Calculated properties

HSE06 on r2SCAN geometries gives an O atom (neighbours Zn at 2.04 Å (which has 4 O), In at 2.08 Å (4 O), In at 2.29 Å (6 O), In at 2.45 Å (5 O); 2.83 Å from the defect) at an O vacancy holding one H (charge +1; as H on metal; the missing O was bonded to 1 In and 2 Zn; nearest metals Zn at 2.0 Å, In at 2.1 Å, Zn at 2.3 Å, Ga at 2.8 Å and Ga at 3.0 Å) in amorphous InGaZnO4 (remark: such values missed their lab check; a learned potential made the glass) a ¹⁷O C_Q of 3.41 MHz and a η_Q of 0.65.